Compound	Space group	Case	Theory	Valence band maximum below the vacuum level [eV]
SrAgBiSe3 (strontium silver bismuth selenide)	P21/m	(010) face, 4.2 Å film	HLE17	6.30
TiGeO4	I-4m2	(100) face, 7.4 Å film	hybrid DFT (HSE06)	8.41
SnGeS3	P21/c	sheet, 2 layers	HSE06@PBE	5.91
AuBa2O2Br	R-3m	(11-20) face, 8.6 Å film	hybrid DFT (HSE06)	4.37